Simulation summary

| compound | case | theory | remark | r(Mo-H) [Å] | minimum bond distance r_min(Mo–Mo) [Å] | maximum Mo–Mo bond length [Å] | interatomic distance of the Mo-As bond (substrate to adsorbate) [Å] |
|---|---|---|---|---|---|---|---|
| bare Mo(110) | surface Mo atom (bonded to 2 H and 10 Mo, and to As of the adsorbate; 0.1 Å above the adsorbate-free surface's top heavy atom) beside reacted AsH3 (split into As (on Mo) and 3 × H (on Mo)), coverage 0.89 per nm² | r2SCAN+rVV10 | other products may be lower | 2.02 | 2.74 | 3.20 | 2.82 |